Simulation summary

formula  symmetry  case  functional  electronic density of states near the Fermi level (within about 0.4 eV) [states/eV per atom]
trigonal Ti9In3O2  P-3m1  Zr_Ti center (13-fold site), substitution level 1/18  optB86b-vdW+U  0.890
Ta7Nb9  Pm-3m  -  HSE06  1.139